When Cd₄HgZnSe₆ (space group P3m1, #156) is calculated with Stillinger-Weber (force field), the B0 is 55 GPa. When Mg₃CuN (space group Pm3̄m, #221) is calculated with HSE, the B0 is 79 GPa. When AlPSiS (space group P3m1, #156) is calculated with DFT-LDA, the B0 is 37 GPa. We ran r2SCAN+D3(BJ) on copper aluminum ditelluride (CuAlTe₂) (space group Pm, #6) and found that its B0 is 25 GPa.